r2SCAN+rVV10 predicts that the band of the O-H stretch of hydrogen-bonded OH bonded to Si (the higher in wavenumber of 2 such; one mode per cell) at the reacting site after the step O-H* + Si(nPr)(OMe)3 → O-Si(OMe)3* + C3H8 on amorphous SiO2 with 4.1 OH per nm² (1.5 nm² cell) (remark: one small patch, and a learned potential made the glass; the product may have lower forms) has an average length of the stretching bonds of 0.978 Å, a Cartesian harmonic force constant k coupling the two atoms along their bond of 41.6 eV/Å² and a H···O hydrogen bond distance of 1.81 Å.